bare Cu(111), inhibitor layer of benzotriazole (bound by benzotriazole → C6H4N3* + ½ H2), 1.48 nm² cell, 0.7 molecules per nm² by r²SCAN+rVV10 -> average N-Cu bond length to the surface 2.04 angstrom, mean Q_Bader of a molecule's largest adsorbed fragment -0.61 e, Δμ_z of the cell relative to the uninhibited surface, with z along the outward normal and positive meaning positive end outward 0.38 e Å